Simulation summary

| crystal | symmetry | system | method | remark | result |
|---|---|---|---|---|---|
| CaRhNiSi2 | I-4m2 | neutral Si vacancy, 25-atom cell, from the pure elements | r2SCAN meta-GGA | - | ΔE<sub>f</sub> 2.65 eV |
| monoclinic MoReS<sub>4</sub> | C2/m, #12 | isolated sheet, 1 monolayer | r2SCAN+D3(BJ) | - | density of states N(E) averaged over approximately E<sub>F</sub> ± 0.2 eV 0.359 states/eV per atom |
| ThPt2B2C | I4/mmm | (100) surface, 3.8 Å film | SOGGA | doubtful: it includes the strain energy of another functional's geometry | γ<sub>surf</sub> 2.19 J m⁻² |
| CaAuZn2 | Cmcm | (010) surface, 9.9 Å film | HSE06 hybrid DFT | - | WF 2.81 eV |
| BaCuAlSi2 | I-4m2 | As substituting for Si, 1 in 10 | HSE06 hybrid DFT | - | ΔE<sub>sub</sub> -0.38 eV |
| tetragonal Ru<sub>2</sub>IrCuAl<sub>2</sub> | P4/mmm, #123 | indium-on-ruthenium substitution, substitution level 1/8 | SevenNet-0 (machine-learned potential) | - | ΔE<sub>sub</sub> -0.78 eV |
| Ti4AgAl5 | P4/mmm | (110) surface, 6.0 Å film | DFT (PBEsol) | - | WF 4.17 eV |
| triclinic Pt<sub>2</sub>Cu<sub>13</sub> (0 1 0) | P-1, #2 | 10.7 Å slab | SG4 | - | WF 4.58 eV |
| tetragonal Ag<sub>8</sub>As | I4/mmm, #139 | lithium-on-silver substitution (next to 11 Ag and 1 As), substitution level 1/24 | HSE06 hybrid DFT | doubtful: it includes the strain energy of another functional's geometry | ΔE<sub>sub</sub> -0.64 eV |
| monoclinic ordered Pd<sub>4</sub>Te<sub>0.5</sub>Se<sub>0.5</sub> | C2, #5 | - | r2SCAN meta-GGA | - | E<sub>form</sub> -0.15 eV/atom |
| rhombohedral BaSrPtGe | R3m, #160 | gallium-on-germanium substitution, substitution level 1/7 | HSE06 hybrid DFT | - | ΔE<sub>sub</sub> 0.22 eV |
| tetragonal Nb<sub>2</sub>Sn (0 0 1) | I4/mmm, #139 | 4.5 Å slab | r2SCAN+SOC | - | WF 3.39 eV |